Calculated properties

| compound | space group | case | theory | remark | result |
|---|---|---|---|---|---|
| TiReS2Te2 | P3m1 | - | rev-vdW-DF2 | - | ΔHf -0.5 eV/atom |
| Hf2Ti2CN | I-4m2 | 1 + 1 superlattice | DFT-PBEsol | - | ΔHf -1.0 eV/atom |
| KLiNb2O6 | R3 | - | DFT-PBEsol | doubtful: the cell is unstable against strain in DFT | C11 120.3 GPa; C12 31.39 GPa; C13 23.89 GPa; C33 181.1 GPa; C44 -89.97 GPa |
| TaMo | P4/nmm | 2 + 2 superlattice | DFT-PBEsol | - | near-Fermi-level density of states (DOS, window half-width ≈ 0.4 eV) 0.615 states/eV per atom; polarization-averaged intraband plasma energy 7.624 eV; ab-plane unscreened plasma frequency 7.768 eV; Drude ħω_p (c-axis component) 7.327 eV; ρ × λ (directional average) 7.133 10⁻¹⁶ Ω m²; bulk resistivity × MFP, basal plane 6.827 10⁻¹⁶ Ω m² |